With r2SCAN+U, we obtain for TiF3 (C2/c) a compression modulus of 17 GPa.

With DFT-r2SCAN, we obtain for tetragonal BaFe2Si2 (I4/mmm, no. 139) a formation energy from the elements of -0.2 eV per atom.

Calculations on monazite-type lanthanum arsenate with DFT-r2SCAN yield a V/N of 14 A^3/atom.

Calculations on the tetragonal Cu3FeTi8(110) surface (P4/mmm, no. 123) (non-spin-polarized) with DFT-r2SCAN yield a γ_surf of 2.2 J/m2.

With r2SCAN, Reuss's bound at 300 K, we obtain for cubic Mg7O32PbSc16 (P-43m, no. 215) a r2SCAN Reuss-averaged bulk modulus at 300 K of 147.6 GPa.

With DFT-r2SCAN, we obtain for cubic K3O12U4 (Im-3m, no. 229) a D_calc of 6.76 g/cc, an energy above the convex hull of competing phases of 27 meV/atom, a cohesive energy Ec of 6.29 eV per atom and a D(EF) of 0.94 per eV per atom.

With r2SCAN+rVV10, we obtain for orthorhombic calcium titanate an energy separation to the next conduction band at the CBM of 0.01 eV, a closest approach in energy of the top valence band to the next lower band around the VBM of 0.00 eV, a hole effective mass in the lightest direction of 2.63 mₑ, a maximum eigenvalue of the hole effective-mass tensor of 3.41 mₑ, an absolute VBM offset between spin channels of 0.00 eV and an energy separation between the highest and second-highest valence bands at the VBM k-point of 0.02 eV.

With DFT-r2SCAN, we obtain for Mg8Hg3RuS12 (P1) a D_calc of 3.84 g/cc and a cohesive energy Ec of 3.45 eV per atom.

With DD-r2SCANH with spin-orbit coupling, we obtain for monoclinic N2O2S2Se (C2/c, no. 15) a DD-r²SCANH direct–fundamental gap difference Eg,dir − Eg of 0.02 eV.

With DD-RSH-CAM with spin-orbit coupling, we obtain for orthorhombic SrZrO3 (strontium zirconate) (Cmcm, no. 63) a calculated energy band gap of 6.4 eV.

Calculations on SmPdAl (Pnma) with DFT-r2SCAN yield a D_calc of 7.65 g/cc, an energy above the convex hull of competing phases of -46 meV/atom and a D(EF) of 0.47 per eV per atom.

With the study of doping limits (r2SCAN, against HSE06's band edges), we obtain for 6H-silicon carbide an n-type doping limit (E_CBM − EF) of -1.55 eV and a p-type pinning energy relative to the VBM of -0.66 eV.

With DFT-HSE06, we obtain for tetragonal CuGaHg2Se4 (I-42m, no. 121) a V/N of 26 A^3/atom.

Calculations on the (331) surface of Mg4TeSe3 (P-43m) with r2SCAN+rVV10 yield a γ_surf of 0.7 J/m2.

With band alignment in G0W0 (on r2SCAN's bands), we obtain for the orthorhombic As3Ge3Rb(010) surface (Pnma, no. 62) (atoms: as cut) an E_vac − E_VBM at the G0W0 level of 5.14 eV and a G0W0 electron affinity of 3.78 eV.

With DD-r2SCANH with spin-orbit coupling, we obtain for monoclinic InVO4 (C2/m) a calculated energy band gap of 5.7 eV.